Computed values

MoOCl3 + SiH2Cl2 → MoH(O)Cl2 + SiHCl3 (gas-phase ligand exchange)
functional: transition-state theory with Eckart tunneling on ωB97M-V//ωB97X-D3(BJ)
remark: not checked against measurements
base-10 logarithm of the high-pressure-limit probability of reaction per collision at 100 °C: -13.3
base-10 logarithm of the high-pressure-limit probability of reaction per collision at 200 °C: -11.9
base-10 logarithm of the high-pressure-limit probability of reaction per collision at 300 °C: -11.0
base-10 logarithm of the high-pressure-limit probability of reaction per collision at 400 °C: -10.3